Computed values

According to RPBE//rev-vdW-DF2, HCOOH* dissociation to CHOH* + O* on (CH$_3$)$_3$CN/Mo(110) with 1.7 (CH$_3$)$_3$CN species/nm² (1.75 nm² of surface per periodic cell) has an activation energy from the adsorbed reactant of 0.41 eV and a reverse reaction barrier with respect to separately adsorbed products of 1.65 eV.